DFT results

clean monoclinic HfO2(001) surface, surface Hf atom (bonded to 5 O and H, and to Si of the adsorbate; 0.9 Å below the adsorbate-free surface's top heavy atom) beside intact adsorbed SiHMe3, adsorbate coverage of 0.95 per nm² / r²SCAN on r²SCAN+rVV10 geometries (remark: the surface is metastable, as it has a lower form; at best metastable, as a reacted form is lower) / Q_Bader of Hf (ground state): 2.57 e / Bader charge on core-ionised Hf, counting the hole's positive charge: 2.69 e
OH-terminated α-cristobalite SiO2(101) with 4.9 single Si-OH groups per nm², band of the O-H stretch of OH bonded to Si (one mode per cell) at the reacting site before the step O-SiH2I* + H2O → O-SiH2(OH)* + HI (earlier: SiH2I2 binds at O-H and loses I as HI), in-plane cell area of 1.6 nm² / r²SCAN+rVV10 (remark: not checked against measurements) / infrared intensity I⊥ (per cell, field perpendicular to the surface plane): 38 km/mol
decomposition of adsorbed CHCHCCHCO to adsorbed CHCHCCH and adsorbed CO on the Ir(100) surface / harmonic transition-state theory on rev-vdW-DF2 (remark: this method missed its lab check on barriers) / log10 of the forward rate constant in s⁻¹ at 200 °C: 9.8 / log10 of the forward rate constant in s⁻¹ at 300 °C: 10.4 / log10 of the forward rate constant in s⁻¹ at 400 °C: 10.8 / base-10 logarithm of the per-site reverse rate constant in s⁻¹ at 300 °C and unit coverages: 0.7
Mo(CH2CHCH2)Cp(CO)2 adsorbed on Mo(110) precovered with 9.1 NH per nm², in-plane cell area 1.75 nm² / RPBE//rev-vdW-DF2 (remark: the same calculation in rev-vdW-DF2 missed its lab check on clean surfaces; it may split as it lands; the layer has a lower arrangement that the search missed) / ΔΔE_ads vs. clean surface (positive = weaker binding): 2.88 eV
Nb_5 cluster on uncovered β-Si3N4(0001), lowest-lying isomer found, unreacted with the support / rev-vdW-DF2 (remark: the same calculation in r2SCAN+rVV10 missed its lab check; an atom lies within the surface; rests on an intact structure that is metastable against reacting with the surface; a cluster reacted with the surface in this method; the surface is metastable, as it has a lower form; the flat form isn't level) / energy gain per atom on clustering of isolated adatoms (positive if clustering is favorable): -0.34 eV / energy required to detach a single atom from the cluster onto the bare surface as an isolated adatom: -0.91 eV
Rh(acac)(CO)2* → Rh(CO)2* + acac* step on rhodium (211) precovered with 11.2 B per nm², 1.78 nm² cell, acac: acetylacetonate / harmonic transition-state theory on r²SCAN+rVV10//rev-vdW-DF2 (remark: the same calculation in rev-vdW-DF2 missed its lab check on clean surfaces' barriers; no saddle, and the path may rise further; the slab's lower magnetic state isn't used; may be too fast, as any rise to the separated fragments isn't counted) / log10 of the reactive sticking coefficient at 300 °C: 0.0
silicon, Ni(i)–Se(Si) center, charge +2, atom: Se with 1 Ni at 2.33 Å and 4 Si at 2.45 to 2.68 Å, part of the defect / r²SCAN ΔSCF (remark: such values missed their lab check, which had only other elements; one k-point can split like atoms by about 0.3 eV) / initial-state term of ΔEB(Se 3d) (reference: Se on the Si site, defect charge 0): 0.99 eV